Computed values

[Sr(C3H2O4)(H2O)7] species in an aqueous medium, square antiprismatic, singlet, ligand bound by 1 carboxyl O; ligand, in any protonation state: malonate by ωB97M-V/SMD//B3LYP-D4 with no outer waters -> HOMO energy -9.622 eV, LUMO energy (may be a diffuse state) 0.386 eV, continuum solvation energy -344.7 kJ/mol, dipole moment 32.17 D
aqueous species Sr(C6H5O2)(H2O)7⁺, square antiprismatic, singlet, ligand bound by 1 phenolic O, protonated at phenolic O; ligand, in any protonation state: catecholate by ωB97M-V/SMD//B3LYP-D4 with no outer waters -> HOMO energy -7.674 eV, LUMO energy (may be a diffuse state) 0.370 eV, continuum solvation energy -362.0 kJ/mol, dipole moment (about the center of mass) 17.09 D
aqueous species Bi(H2PO4)2(H2O)4⁺, distorted pentagonal pyramidal, singlet, ligand bound by 2 phosphoryl O, protonated at phosphoryl O ×4; ligand, in any protonation state: phosphate by ωB97M-V/SMD//B3LYP-D4 with no outer waters -> HOMO energy -10.933 eV, LUMO energy (may be a diffuse state) 0.332 eV, continuum solvation energy -444.1 kJ/mol, dipole moment (about the center of mass) 20.40 D
aqueous [Cu(C6H5O3)(H2O)], distorted T-shaped, singlet, ligand bound by 1 carbonyl O and 1 phenolic O; ligand, in any protonation state: maltolate by ωB97M-V/SMD//B3LYP-D4 with no outer waters -> HOMO energy -7.903 eV, LUMO energy (may be a diffuse state) 0.622 eV, continuum solvation energy -78.3 kJ/mol, dipole moment 3.20 D
aqueous [V(C2H5O7P2)(OH)(H2O)3]⁻, octahedral, triplet, ligand bound by 2 phosphoryl O, protonated at alcohol O and phosphoryl O; ligand, in any protonation state: 1-hydroxyethane-1,1-diphosphonate by ωB97M-V/SMD//B3LYP-D4 with no outer waters -> HOMO energy -9.042 eV, LUMO energy (may be a diffuse state) 0.555 eV, continuum solvation energy -392.3 kJ/mol, dipole moment (about the center of mass) 19.24 D